According to r2SCAN meta-GGA, the symmetric tilt grain boundary on the (102) plane about the [010] axis in MoSi2 (C11b structure) (remark: a lower structure may exist) has a largest interstitial void radius, measured to the nearest nucleus of 2.15 Å.

At the r2SCAN meta-GGA level, a Σ19 [-111] symmetric tilt boundary on (532) planes in face-centered cubic Ag shows a largest interstitial void radius, measured to the nearest nucleus of 2.33 Å.

At the r2SCAN meta-GGA level, hcp-Re symmetric tilt GB, GB plane (20-21), tilt axis [1-210] shows a largest interstitial void radius, measured to the nearest nucleus of 1.95 Å.

According to r2SCAN meta-GGA, the Al-rich antiphase boundary on (1 0 0) with displacement vector 1/2[1 -1 1] in CsCl-type IrAl has a largest interstitial void radius (void center to nearest nucleus) of 1.71 Å.

At the r2SCAN meta-GGA level, a Σ33 (118) symmetric [1-10] tilt grain boundary in fcc aluminum shows a largest interstitial void radius, measured to the nearest nucleus of 2.42 Å.

At the r2SCAN meta-GGA level, an Al-rich APB in CsCl-structure RuAl, boundary plane (1 1 1), APB vector 1/2[1 -1 1] shows a largest interstitial void radius (void center to nearest nucleus) of 1.73 Å.

According to r2SCAN meta-GGA, the Σ13 (111) twist grain boundary in diamond-cubic Si has a largest interstitial void radius, measured to the nearest nucleus of 2.54 Å.

At the r2SCAN meta-GGA level, the asymmetric 21.8° grain boundary (1 -5 3)/(1 -17 5) (Σ21) in CsCl-type NiAl (remark: may depend on the cell's size) shows a largest interstitial void radius (void center to nearest nucleus) of 2.02 Å.

According to r2SCAN meta-GGA, the asymmetric 48.9° grain boundary (1 -4 0)/(-10 -2 7) (Σ51) in bcc Ta (remark: a lower structure may exist; may depend on the cell's size) has a largest interstitial void radius (void center to nearest nucleus) of 2.16 Å.

At the r2SCAN meta-GGA level, the Σ41 (540)[001] symmetric tilt grain boundary in bcc Mo shows a largest interstitial void radius, measured to the nearest nucleus of 2.02 Å.

At the r2SCAN meta-GGA level, Rh (fcc) Σ=3 asymmetric tilt boundary, GB planes (11-1)/(-1-15), rotation axis [1-10] shows a largest interstitial void radius, measured to the nearest nucleus of 2.02 Å.

At the r2SCAN meta-GGA level, the (11-25) twin boundary in TaN of WC structure type shows a largest interstitial void radius, measured to the nearest nucleus of 2.11 Å.

At the r2SCAN meta-GGA level, the Σ5 (210)[001] symmetric tilt grain boundary in rock-salt MgO shows a largest interstitial void radius, measured to the nearest nucleus of 2.44 Å.

At the r2SCAN meta-GGA level, the (323) twin boundary in θ-CuAl2 shows a largest interstitial void radius, measured to the nearest nucleus of 2.07 Å.

According to r2SCAN meta-GGA, the superlattice extrinsic stacking fault on (1 1 1) with displacement vector 1/3[-1 -1 2] on each of two planes in L12 Al3Lu has a largest interstitial void radius (void center to nearest nucleus) of 2.08 Å.

At the r2SCAN meta-GGA level, the Σ37 (610)[001] symmetric tilt grain boundary in fcc Au (remark: a lower structure may exist) shows a largest interstitial void radius, measured to the nearest nucleus of 2.29 Å.

According to r2SCAN meta-GGA, the Ir (FCC) Sigma 13 (320) STGB with tilt axis [001] has a largest interstitial void radius, measured to the nearest nucleus of 2.21 Å.

At the r2SCAN meta-GGA level, the Σ43 (556)[1-10] symmetric tilt grain boundary in bcc Nb (remark: a lower structure may exist) shows a largest interstitial void radius, measured to the nearest nucleus of 2.14 Å.

According to r2SCAN meta-GGA, Cu (fcc) Σ=3 asymmetric tilt boundary, GB planes (7 7 -11)/(-5 -5 13), rotation axis [1-10] (remark: a lower structure may exist) has a largest interstitial void radius, measured to the nearest nucleus of 1.91 Å.

At the r2SCAN meta-GGA level, the (102) twin boundary in NiSi of MnP structure type shows a largest interstitial void radius, measured to the nearest nucleus of 2.14 Å.

At the r2SCAN meta-GGA level, the Σ13 (31-40)[0001] symmetric tilt grain boundary in hcp Os shows a largest interstitial void radius, measured to the nearest nucleus of 2.05 Å.

According to r2SCAN meta-GGA, the 70° asymmetrical (1 -1 0)//(5 -1 -12) boundary in C11b-structured WSi2 has a largest interstitial void radius (void center to nearest nucleus) of 2.05 Å.

At the r2SCAN meta-GGA level, the (31-43) twin boundary in WC-type WC shows a largest interstitial void radius, measured to the nearest nucleus of 2.01 Å.